Computed values

rMS-RPBEl gives Sn3Te5Se (space group R3, no. 146) an electronic DOS in a window of about ±0.2 eV centered on the Fermi energy of 0.547 states/eV per atom. LDA predicts that FrNa2AsSe4 (space group I-42m, no. 121) (keeping the FrNa2AsS4 lattice) has a calculated direct band gap of 0.975 eV. AM05 gives Cs3AuO (space group P63/mmc, no. 194) (remark: doubtful: it includes the strain energy of another functional's geometry) an E_f of -0.68 eV atom⁻¹. HISS predicts that AuGaTe2 (space group I-42d, no. 122) has an effective mass of electrons of 0.05 m0. BLYP predicts that NiIn2 (space group Fm-3m, no. 225) (remark: doubtful) has an electronic DOS in a window of about ±0.4 eV centered on the Fermi energy of 0.502 states/eV per atom. HSE06+BSE gives rock-salt SrO a refractive index at 589 nm including excitonic effects of 2.098. In the lab, it shows a refractive index of 1.87 (at 589.3 nm, 293 K). HSE06 predicts that GaScIn2N4 (space group Cmmm, no. 65) has a crystal density of 7.247 g/cc, a ⟨dNN⟩ of 2.198 Å, a unit cell dimension a of 6.383 Å, a b lattice parameter of 8.937 Å, a unit cell dimension c of 3.216 Å and a ⟨dNN⟩ (Ga site, 6-fold coordination) of 2.220 Å. PBEsol predicts that AgInAu2 (space group Pmm2, no. 25) has a frequency of the lowest Γ-point optical mode (negative values denote imaginary frequencies) of 55.63 1/cm. r2SCAN predicts that InAlPAs (space group Pmm2, no. 25) (ε_biax = +3% in the (001) plane) has a volume per atom of 24.8 Å³/atom. PBEsol predicts that Zr2Co2FeNi (space group C2/m, no. 12) has a frequency of the lowest Γ-point optical mode (negative values denote imaginary frequencies) of 121.8 1/cm. LDA (VWN) predicts that SrCa3Zn2 (space group P4mm, no. 99) has a calculated E_gap of 0.00 eV. HSE06 gives CrAg3S4 (space group P-43m, no. 215) (keeping the CrAg3Se4 lattice) (remark: doubtful; without LO-TO splitting) a highest Γ-point phonon frequency of 394 1/cm. LDA+U gives LiNbO3-type MgTiO3 (ε_biax = +2% in the (10-10) plane) an E_strain of 7.944 meV atom⁻¹ and an avg. in-plane stress (+ = tension) of 6.430 GPa. DD-r²SCANH gives Zn4InGaO7 (space group P63/mmc, no. 194) (ε_biax = -1.2% in the (0001) plane) a calculated direct band gap of 3.768 eV. MACE-MPA-0 (machine-learned potential) predicts that AuPt2Zn (space group I-4m2, no. 119) (ε_biax = -1% in the (001) plane) has an E_strain of 1.290 meV atom⁻¹ and an avg. in-plane stress (+ = tension) of -1.350 GPa. vdW-DF-cx gives CaMg3C6 (space group Pm, no. 6) (remark: doubtful: it includes the strain energy of another functional's geometry) an excess enthalpy over a mechanical mixture of Pnnm Mg2C3 and Pnnm Ca2C3 of 14.8 meV atom⁻¹.